First-principles data

Q: What does MACE-MPA-0 (machine-learned potential) give for intermetallic Pt2Ag2MgPb in Imm2?
A: The ΔE_mix vs. Imma PtAgPb and Imma PtAgMg is 6.529 meV atom⁻¹.